Computed values

formula	space group	case	functional	electronic permittivity, as AMSET was given it
Y3CuGeSe7	P6_3	-	perturbation theory (r2SCAN)	8.5
Zn2GeSiN4	P2_1	-	perturbation theory (r2SCAN)	5.1
NaInSn2	P2_12_12_1	-	perturbation theory (r2SCAN)	21.1
Mg3SeS2	C2/c	temperature: 900, bands: hse06, carriers: holes, doping: 19	perturbation theory (r2SCAN)	5.2
MgZnO2	Pna2_1	temperature: 900, bands: hse06, carriers: electrons, doping: 19	perturbation theory (r2SCAN)	3.4
BiSbTe3	R3m	-	perturbation theory (r2SCAN)	29.5
CuHg2AlTe4	I-4	temperature: 300, bands: hse06, carriers: electrons, doping: 19	perturbation theory (r2SCAN)	11.4
In2Se3 (diindium triselenide)	Cc	temperature: 600, bands: hse06, carriers: holes, doping: 19	perturbation theory (r2SCAN)	7.0
K2PtO2	Immm	-	perturbation theory (r2SCAN)	4.0
InSb3Te6	P2_1/m	-	perturbation theory (r2SCAN)	23.5
BiScTe3	P2/m	temperature: 600, bands: hse06, carriers: electrons, doping: 19	perturbation theory (r2SCAN)	14.0
hexagonal antiperovskite Ba3BiN	-	-	perturbation theory (r2SCAN)	9.6
BaCaSn	Pnma	-	perturbation theory (r2SCAN)	14.2
Zn3SeS2	Cc	-	perturbation theory (r2SCAN)	5.8
BiAl2S4	P4/nnc	-	perturbation theory (r2SCAN)	5.9
Cu2ZnSiTe4	I-4	temperature: 600, bands: hse06, carriers: electrons, doping: 19	perturbation theory (r2SCAN)	11.0
Mg3ZnSe4	Pmn2_1	temperature: 900, bands: hse06, carriers: holes, doping: 19	perturbation theory (r2SCAN)	4.7
Zn2SiSe4	I-42m	-	perturbation theory (r2SCAN)	6.2
CaAl2Sb2O7	R32	-	perturbation theory (r2SCAN)	3.4
InBr2 (indium dibromide)	Pnna	-	perturbation theory (r2SCAN)	4.0
Ag2InAlTe4	I-4	-	perturbation theory (r2SCAN)	8.5
Sr2SeS	R-3m	-	perturbation theory (r2SCAN)	4.5
HgBe2Te3	Cc	-	perturbation theory (r2SCAN)	8.5
NaZn2GaTe4	I-42m	temperature: 300, bands: hse06, carriers: holes, doping: 19	perturbation theory (r2SCAN)	7.2